DFT results

DFT (r2SCAN) gives Ca3NaNb4O12 (No. 6) a rigidity modulus of 89 GPa and a Young's modulus (Y) of 228 GPa.

DFT (r2SCAN) predicts that MoSi2-type Al2Fe has a rigidity modulus of 120 GPa and a Young's modulus (Y) of 274 GPa.